Calculated properties

According to HSE12s, Ru5PdGa6(001) surface in Immm (19.1 Å film) has a work function of 4.75 eV.

At the HISS level, ZrAu2 in I4/mmm shows a calculated band gap of 0.00 eV.

At the r²SCAN level, UPS(100) surface in P4/nmm (3.7 Å film) shows a magnetic moment of 0.88 μB/atom.

At the HISS+SOC level, BaBiS2F(100) surface in P4/nmm (6.3 Å film) shows an electron affinity of 4.29 eV.